DFT results

We ran transition-state theory on ωB97M-V//r2SCAN+rVV10 on HfCl4 adsorbed on amorphous SiO2 with 4.1 OH/nm² (1.45 nm² cell, gas at 10 Pa) (remark: not checked against measurements; one patch of a glass that a learned potential made; the slab has a lower form) and found that its lg θeq for molecular adsorption at 250 °C, with no reactions considered is -0.6.